Computed values

Co1 Si2 [Fm-3m], substitutional O (O_Co) in the off-centre configuration | LAK + defect scattering theory (remark: not checked against measurements) | residual resistivity increase per at.% of defects, dilute limit: 23.0 μΩ cm per at.%
adsorbate-free InP(001) in the 2×4 mixed-dimer structure, reaction Ga(C2H5)3(g) → Ga(C2H5)2* + C2H5* (dissociative adsorption; Ga(C2H5)2 goes to the P atom and C2H5 to the In atom) at the two atoms of one dimer (bare In and bare P), surface cell area 2.77 nm² | rev-vdW-DF2//r²SCAN+rVV10 (remark: r2SCAN+rVV10 missed its lab check on barriers; a lower path may exist) | activation energy from the adsorbed state: 0.44 eV | ETS relative to separated reactants: -0.47 eV | reverse barrier: 0.74 eV
the gas-phase dissociative ionization e⁻ + GeBrI → GeI + Br⁺ + 2 e⁻ | r²SCAN-D4//ωB97X-D3(BJ) (remark: not checked against measurements) | 0 K thermochemical threshold energy: 15.25 eV
the reaction Al(CH3)3Br* → Al(CH3)3* + Br* on Al-terminated Al3Ti(110) | harmonic transition-state theory on optB88-vdW//rev-vdW-DF2 (remark: the same calculation in rev-vdW-DF2 missed its lab check on barriers; only an estimate, as no saddle converged) | log10 of the forward rate constant in s⁻¹ at 200 °C: 11.3 | log10 of the forward rate constant in s⁻¹ at 300 °C: 11.7 | log10 of the forward rate constant in s⁻¹ at 400 °C: 12.0 | 300 °C reverse rate constant per site at unit coverages, log10(k/s⁻¹): 11.3
the gas-phase abstraction InCl3 + H → InCl2 + HCl | PW6B95-D3(BJ)//ωB97X-D3(BJ) | enthalpy of reaction at 298 K: -78.3 kJ mol⁻¹
α-quartz SiO2(0001) with 9.7 geminal silanols per nm², then modified (added HF: 0.7 per nm²), recoil ejection of F from the surface, T = 0 K, cell area A = 1.44 nm², outward recoil ⊥ surface, F bound to 1 surface Si, height −2.44 Å relative to the topmost atom | r²SCAN molecular dynamics (remark: not checked against measurements) | minimum recoil energy for ejection: 10.0 eV | recoil threshold energy normalised by the frozen-atom removal energy: 1.41
freestanding (010)-oriented ZrO2 thin film 6 cation layers thick, cut from the ferroelectric orthorhombic Pca2_1 phase, polarization along c, H2O adsorbed on both sides, 2 per side per 27 Å² surface cell | r²SCAN+rVV10 (remark: not checked against measurements) | layer-resolved ECoN averaged over both slab faces, cation layer 1 from the surface: 6.7 | layer-resolved ECoN averaged over both slab faces, cation layer 2 from the surface: 6.8 | layer-resolved ECoN averaged over both slab faces, cation layer 3 from the surface: 6.8
reaction TeF6(g) + e⁻ → TeF5(g) + F⁻(g) | r²SCAN-D4//ωB97X-D3(BJ) (remark: not checked against measurements) | 0 K thermochemical threshold energy: 0.87 eV
O interstitial near the amorphous HfO2/amorphous InGaZn4O7 interface, 3.1 Å into the amorphous InGaZn4O7 from interface 1, bonded to 1 Ga + 1 In + 2 Zn at charge 0, bonded to 1 Ga + 1 In + 2 Zn at charge -2 | r²SCAN (remark: one site in one model; a metastable level in HSE06; the glass itself may hold the carrier; includes a wider rearrangement of the stack; the same calculation in HSE06 missed its lab check) | (0/-1) charge transition level above the a-InGaZn4O7 VBM: 1.00 eV | (-1/-2) charge transition level above the a-InGaZn4O7 VBM: 0.89 eV
wurtzite AlN co-doped with Li (8.33% of cation sites) and Ti (16.7% of cation sites), zero stress, one Al36Ti8Li4N48 special quasirandom structure (SQS), single-domain | HSE (remark: not checked against measurements) | piezoelectric stress constant e33: 1.94 C/m² | piezoelectric stress constant e31: -0.50 C/m² | piezoelectric stress constant e15: -0.21 C/m² | e31,f: -1.37 C/m²
dimerized Ge(100)-(2×1) with one terminal Ge-Br bond per dimer atom, etch step (*Ge)2(*GeBr)GeBr + HBr(g) → (*Ge)2GeBr2 + *GeHBr (HBr breaking the Ge-Ge dimer bond), 1.28 nm² supercell | transition-state theory on rev-vdW-DF2//r²SCAN+rVV10 (remark: r2SCAN+rVV10 missed its lab check on barriers) | base-10 logarithm of the reaction rate in s⁻¹ per unoccupied site, starting from the gaseous reactant at 1 Torr and 25 °C: -19.7 | base-10 logarithm of the reaction rate in s⁻¹ per unoccupied site, starting from the gaseous reactant at 1 Torr and 250 °C: -10.0 | base-10 logarithm of the reaction rate in s⁻¹ per unoccupied site, starting from the gaseous reactant at 1 Torr and 600 °C: -4.7 | decadic logarithm of the barrier-crossing rate constant in s⁻¹ from the adsorbed state at 25 °C: -13.9 | decadic logarithm of the barrier-crossing rate constant in s⁻¹ from the adsorbed state at 250 °C: -3.2
isolated neutral He–Mn diatomic system, b = 0 trajectory on the lowest electronic state found, as a function of relative translational energy | scalar-relativistic CCSD(T) (remark: not checked against measurements) | distance of closest approach at 1 eV: 1.874 Å | distance of closest approach at 3 eV: 1.416 Å | distance of closest approach at 10 eV: 1.071 Å | distance of closest approach at 30 eV: 0.800 Å | distance of closest approach at 100 eV: 0.541 Å | distance of closest approach at 300 eV: 0.3656 Å